TiAlN2 in I41/amd, Sb migration by the vacancy mechanism, an ordered alloy, on N's site, paired with a vacancy of N; PBEsol on r2SCAN geometries (remark: not checked against measurements); vacancy–solute binding energy, positive for attraction: 0.88 eV
TaB2 in P6/mmm, Re migration by the vacancy mechanism, on Ta's site, paired with a vacancy of Ta; r2SCAN (remark: not checked against measurements; the ideal crystal is unstable in this method); vacancy–solute binding energy, positive for attraction: 0.03 eV
Ta2AlC in P6_3/mmc, #194, vacancy-mediated migration of rhenium, on the Al sublattice, in a pair with one Al vacancy; r2SCAN (remark: not checked against measurements); vacancy–solute binding energy, positive for attraction: 0.06 eV
V2N (divanadium nitride) in P-31m, #162, vacancy-mediated migration of manganese, substituting for V, as a complex with a vacant V site; optB86b-vdW on r2SCAN geometries (remark: not checked against measurements); vacancy–solute binding energy, positive for attraction: 0.27 eV
RuTi in Pm-3m, #221, vacancy-mediated migration of lanthanum, La substituting for Ru together with an Ru vacancy as the initial state, whose lowest-energy solute-vacancy complex places La on an Ti site; optB86b-vdW on r2SCAN geometries (remark: not checked against measurements; a structure wasn't relaxed in its final electronic state; may not be converged with the cell's size; the host rearranges differently round the pair and the lone vacancy); vacancy–solute binding energy, positive for attraction: 1.30 eV
MoC in P-6m2, In migration by the vacancy mechanism, on C's site, paired with a vacancy of C; RPBE on r2SCAN geometries (remark: not checked against measurements); vacancy–solute binding energy, positive for attraction: 0.46 eV
MoN (molybdenum mononitride) in Pnma, #62, vacancy-mediated migration of platinum, replacing molybdenum, paired with a molybdenum vacancy, with b < c < a; PBEsol on r2SCAN geometries (remark: not checked against measurements; the perfect host can distort, which makes this less sure; a structure wasn't relaxed in its final electronic state); vacancy–solute binding energy, positive for attraction: 0.66 eV
W2C (ditungsten carbide) in P-31m, #162, vacancy-mediated migration of scandium, on the W sublattice, in a pair with one W vacancy; RPBE on r2SCAN geometries (remark: not checked against measurements); vacancy–solute binding energy, positive for attraction: 0.07 eV
Ni2Al3 in P-3m1, #164, vacancy-mediated migration of bismuth, on the Al sublattice, in a pair with one Al vacancy; r2SCAN (remark: not checked against measurements; the host rearranges differently round the pair and the lone vacancy; in the lowest pair an atom of Ni has filled the Al vacancy and left its own site empty); vacancy–solute binding energy, positive for attraction: 1.21 eV
TiSi2 (titanium disilicide) in Cmcm, #63, vacancy-mediated migration of cobalt, Ti-site substitution plus Ti vacancy, a < c < b cell convention; optB86b-vdW on r2SCAN geometries (remark: not checked against measurements); vacancy–solute binding energy, positive for attraction: 0.14 eV
OsAl in Pm-3m, Mn migration by the vacancy mechanism, on Os's site, paired with a vacancy of Os; optB86b-vdW on r2SCAN geometries (remark: not checked against measurements); vacancy–solute binding energy, positive for attraction: 0.07 eV
IrSi (iridium monosilicide) in Pnma, #62, vacancy-mediated migration of palladium, at an Ir lattice site with a paired Ir vacancy, cell axes ordered b < a < c; r2SCAN (remark: not checked against measurements); vacancy–solute binding energy, positive for attraction: 0.03 eV
Pd2Si (palladium silicide) in P-62m, #189, vacancy-mediated migration of lithium, on the Pd sublattice, in a pair with one Pd vacancy; PBEsol on r2SCAN geometries (remark: not checked against measurements); vacancy–solute binding energy, positive for attraction: 0.07 eV
Mo3Al in Pm-3n, #223, vacancy-mediated migration of sodium, on the Mo sublattice, in a pair with one Mo vacancy; PBEsol on r2SCAN geometries (remark: not checked against measurements); vacancy–solute binding energy, positive for attraction: 1.49 eV
RuAl in Pm-3m, Nb migration by the vacancy mechanism, starting from Nb on Ru's site and a vacancy of Ru, whose lowest pair has Nb moved to Al's site; PBEsol on r2SCAN geometries (remark: not checked against measurements; the host rearranges differently round the pair and the lone vacancy); vacancy–solute binding energy, positive for attraction: 0.60 eV
ZrB2 (zirconium diboride) in P6/mmm, #191, vacancy-mediated migration of germanium, on the Zr sublattice, in a pair with one Zr vacancy; r2SCAN (remark: not checked against measurements; may not be converged with the cell's size); vacancy–solute binding energy, positive for attraction: 0.90 eV
MoP (molybdenum phosphide) in P-6m2, #187, vacancy-mediated migration of beryllium, on the Mo sublattice, in a pair with one Mo vacancy; PBEsol on r2SCAN geometries (remark: not checked against measurements; a structure wasn't relaxed in its final electronic state); vacancy–solute binding energy, positive for attraction: 0.23 eV
NiSi2 (nickel disilicide) in Fm-3m, #225, vacancy-mediated migration of iridium, on the Ni sublattice, in a pair with one Ni vacancy; PBEsol on r2SCAN geometries (remark: not checked against measurements); vacancy–solute binding energy, positive for attraction: 0.00 eV
TiN (titanium nitride) in Fm-3m, #225, vacancy-mediated migration of gallium, on the N sublattice, in a pair with one N vacancy; optB86b-vdW on r2SCAN geometries (remark: not checked against measurements); vacancy–solute binding energy, positive for attraction: 0.06 eV
Ti2N (dititanium nitride) in P4_2/mnm, #136, vacancy-mediated migration of vanadium, on the Ti sublattice, in a pair with one Ti vacancy; RPBE on r2SCAN geometries (remark: not checked against measurements); vacancy–solute binding energy, positive for attraction: 0.13 eV
Ru2Al3 in I4/mmm, #139, vacancy-mediated migration of germanium, on the Al sublattice, in a pair with one Al vacancy; PBEsol on r2SCAN geometries (remark: not checked against measurements); vacancy–solute binding energy, positive for attraction: 0.15 eV
Nb2N (diniobium nitride) in P-31m, #162, vacancy-mediated migration of bismuth, on the Nb sublattice, in a pair with one Nb vacancy; optB86b-vdW on r2SCAN geometries (remark: not checked against measurements; the host rearranges differently round the pair and the lone vacancy); vacancy–solute binding energy, positive for attraction: 1.68 eV
ZrSi2 (zirconium disilicide) in Cmcm, #63, vacancy-mediated migration of iridium, replacing Si, paired with a vacancy on the Si sublattice, axis lengths c < a < b; r2SCAN (remark: not checked against measurements); vacancy–solute binding energy, positive for attraction: -0.28 eV
TiSi (titanium monosilicide) in Pnma, #62, vacancy-mediated migration of potassium, replacing silicon, paired with a silicon vacancy, with b < c < a; RPBE on r2SCAN geometries (remark: not checked against measurements; the host rearranges differently round the pair and the lone vacancy; in the lowest pair an atom of Ti has filled the Si vacancy and left its own site empty); vacancy–solute binding energy, positive for attraction: 1.57 eV